First-principles data

PBEsol run on CaF2-type nickel disilicide, Ir_Ni (remark: not checked against measurements) finished: diagonal component of the isotropic elastic dipole tensor, P11 = P22 = P33 (positive for lattice expansion) = 5.7 eV